DFT results

Formula, Symmetry, Theory, Result
MnPd6Pt5, Cmmm, r2SCAN, largest local spin moment inside an integration sphere 4.13 μ_B
tetragonal In5NiMg8, I-4, r2SCAN, real part of the dielectric constant at a wavelength of 633 nm -28; absorptive part ε_2 of the complex permittivity for 633 nm light 22
monoclinic Bi2HoLi3S6, C2/m, r2SCAN, splitting of the top two valence bands 0.72 eV
rhombohedral Zn12Au6Co, R-3m, r2SCAN, electric field gradient V_zz at Co -2.29 ×10²¹ V/m²; electric field gradient asymmetry η at the cobalt nucleus 0.00; magnitude of C_Q(Co) 23.2 MHz; highest nuclear quadrupole resonance frequency of cobalt 4.98 MHz
tetragonal CoMnZrSi2, I-4m2, r2SCAN, average volume per atom 14 Å3/atom
orthorhombic In4I3Cl, Cmmm, r2SCAN+rVV10, effective hole mass parallel to a 0.18 m₀; c-axis hole effective mass 0.22 m₀; m_h* (∥ b) 0.40 m₀
orthorhombic WLiSbO6, Pbcn, r2SCAN, m_e*[001] 0.42 m₀; m_e*[100] 0.87 m₀; electron effective mass along b 2.2 m₀
La2O2(CO3), C2/c, r2SCAN, elastic modulus c46 0.3 GPa
triclinic TaMgF6, P-1, r2SCAN, saturation magnetic polarisation J_s 0.10 T
orthorhombic MgScB4, Immm, r2SCAN, interband contribution to ε_2 at 3 eV 14; interband contribution to ε_2 at 5 eV 5.0
rhombohedral CuPdMgLa, R3m, r2SCAN, dip position in the reflection spectrum 460 nm; reflectivity at the dip 42 %
monoclinic Sc6P5S, C2/m, r2SCAN, elastic modulus c44 85.1 GPa; elastic modulus c55 84.8 GPa; elastic modulus c66 73.0 GPa; elastic modulus c15 -16.6 GPa; elastic modulus c25 16.8 GPa; elastic modulus c35 0.0 GPa
monoclinic Sn3In, P2_1/m, r2SCAN, real part of the dielectric constant at a wavelength of 633 nm -34; absorptive part ε_2 of the complex permittivity for 633 nm light 28
tetragonal AlZn2CuSe4, I-42m, r2SCAN, hole effective mass m_h* in the (001) plane 1.2 m₀; c-axis hole effective mass 0.79 m₀
BaRh3B2, P6/mmm, r2SCAN, interband contribution to ε_2 at 0.5 eV 27; interband contribution to ε_2 at 0.75 eV 19; interband contribution to ε_2 at 1 eV 19; interband contribution to ε_2 at 1.25 eV 23; interband contribution to ε_2 at 1.5 eV 21; interband contribution to ε_2 at 2 eV 17
Zr2Au3, I4/mmm, r2SCAN, "free-carrier plasma frequency 2.68 eV; root mean square (RMS) electron velocity on the Fermi surface 2.90 ×10⁵ m/s; ρ_0λ product 23.1 ×10⁻¹⁶ Ω m²; ħω_p,min 1.84 eV; largest principal plasma frequency 3.02 eV; resistivity scaling figure of merit ρλ for the best axis 18.1 ×10⁻¹⁶ Ω m²"